First-principles data

Q: What does LDA give for hexagonal BaGeAs (No. 187)?
A: The minimum optical phonon frequency ω_min at the Γ point (imaginary modes negative) is 86.64 cm-1.

Task: estimate the PBEsol result for monoclinic InAlTe₃ (No. 14).
Answer: minimum optical phonon frequency ω_min at the Γ point (imaginary modes negative) 23.83 cm-1

Task: estimate the PET-OMat-S (machine-learned potential) result for orthorhombic BaCa₂Sn (No. 63).
Answer: minimum optical phonon frequency ω_min at the Γ point (imaginary modes negative) 41.13 cm-1

Task: estimate the rVV10 result for NbSe5 (Cmcm).
Answer: minimum optical phonon frequency ω_min at the Γ point (imaginary modes negative) 26.64 cm-1

Task: estimate the MACE-MPA-0 (machine-learned potential) result for Zr2VC (P63/mmc).
Answer: minimum optical phonon frequency ω_min at the Γ point (imaginary modes negative) -56.15 cm-1

Q: What does MACE-MPA-0 (machine-learned potential) give for monoclinic TaNi₄Ga (No. 12)?
A: The minimum optical phonon frequency ω_min at the Γ point (imaginary modes negative) is -32.85 cm-1.

Q: What does PBEsol give for tetragonal ZrGa₂Al (No. 119)?
A: The minimum optical phonon frequency ω_min at the Γ point (imaginary modes negative) is 68.63 cm-1.

Task: estimate the PET-OMAD-S (machine-learned potential) result for hexagonal Sr₂Au₃Al₆ (No. 189).
Answer: minimum optical phonon frequency ω_min at the Γ point (imaginary modes negative) 63.45 cm-1